Calculated properties

According to DFT-PBEsol, N5Sr2Zr3 [P21/m] has a theoretical band gap of 0.0 eV.

According to DFT (r2SCAN), AlNbO14P4 [P21] has a theoretical band gap of 2.8 eV.

At the DFT (r2SCAN) level, CsPd9Sb4 [I4/mcm] (spin-restricted) shows a theoretical band gap of 0.0 eV.

At the DFT (r2SCAN) level, Nd2IrCu [P21/m] (remark: 4f levels left out) shows a theoretical band gap of 0.0 eV.

According to DFT (r2SCAN), LaMgPd [P-62m] has a theoretical band gap of 0.0 eV.

According to hybrid DFT (HSE06), RbK3PO3N [P213] has a theoretical band gap of 2.3 eV.

At the HSEsol level, CdCuLiSe4Si [I-4] shows a theoretical band gap of 2.2 eV.

At the DFT (r2SCAN) level, C2Hf3 [Fddd] shows a theoretical band gap of 0.0 eV.

According to hybrid DFT (HSE06), GeTa2O6 [C2/c] has a theoretical band gap of 3.5 eV.

According to GW (G0W0 from r2SCAN), KScSe2 [R-3m] (start: r²SCAN) has a theoretical band gap of 3.0 eV.

According to hybrid DFT (HSE06), FHfO3Sc [P21/c] has a theoretical band gap of 5.5 eV.

According to hybrid DFT (HSE06), Ge3Si5 [Pmma] has a theoretical band gap of 0.8 eV.

At the hybrid DFT (HSE06) level, CaSnSiO5 [C2/c] shows a theoretical band gap of 5.4 eV.

According to hybrid DFT (HSE06), AgO3V [Cmcm] has a theoretical band gap of 3.2 eV.

According to r2SCANh, InAlO3 [P63/mmc] has a theoretical band gap of 4.0 eV.

According to DFT (r2SCAN), CaHf8O17 [R3] has a theoretical band gap of 5.0 eV.

According to r2SCAN+rVV10, CdI8Pb3 [R-3m] has a theoretical band gap of 2.3 eV.

At the DFT (r2SCAN) level, BeBi2S4 [P21/c] shows a theoretical band gap of 1.7 eV.

At the DFT (r2SCAN) level, Co5FeMn2Sn2 [I4/mmm] shows a theoretical band gap of 0.0 eV.

At the hybrid DFT (HSE06) level, KMgAs [P4/nmm] shows a theoretical band gap of 2.0 eV.

At the hybrid DFT (HSE06) level, Ga2LiN4P [I-4] shows a theoretical band gap of 4.3 eV.

According to DD-RSH-CAM with spin-orbit coupling, Hg2O4S [P2/c] has a theoretical band gap of 4.3 eV.

At the hybrid DFT (HSE06) level, O2Ti [Pbca] shows a theoretical band gap of 3.7 eV. As measured, O2Ti (phase not stated) has a band gap of 3.0 eV (bulk).

According to evGW0, B2O3 [C2/c] has a theoretical band gap of 9.7 eV. As measured, B2O3 (amorphous) has an optical gap of 7.2 eV (UV absorption edge).